Calculated properties

Compound  System  Method  d_min(Co-Co) in the cluster [Å]  Closest contact with a surface N atom [Å]  Total Bader charge of the cluster [e]  sum of the Hirshfeld spin moments of the cluster atoms [Bohr magnetons]  Adhesion energy relative to the free cluster frozen in its supported geometry (positive = bound) [eV]
Co_4/AlN(10-10) (clean surface)  energetically best mounded or standing shape  r²SCAN+rVV10  2.23  1.89  -0.18  8.0  6.12